Computed values

Compound  System  Method  Remark  Reactive adsorption energy from the gas (negative if exothermic) [eV]
CoCp(CO)2 adsorbed on aminated monoclinic HfO2(001), with 3.8 bridging NH2 and 3.8 bridging OH per nm²  coverage 0.95 per nm², reacted: CoC7H7NO2 (with NH2 from the surface, on Hf)  r²SCAN+rVV10  not checked against measurements; the surface is metastable, as it has a lower form; other products may be lower  -0.80
SiH(NMe2)3 adsorbed on bare β-Si3N4(0001)  coverage 0.67 per nm², reacted: split into SiC6H18N3 (on N and Si) and H (on N), 1 C-H bond opened  ωB97M-V//r²SCAN+rVV10  not checked against measurements; the surface is metastable, as it has a lower form; other products may be lower  -6.75